crystal & symmetry & functional & remark & CsPbBr3–CsPbCl3 mixing energy (Pnma endmembers as reference) [meV/atom] \\
\hline
ordered CsPbBr0.25Cl2.75 & Pm, #6 & MS2 & doubtful: it includes the strain energy of another functional's geometry & 0.533 \\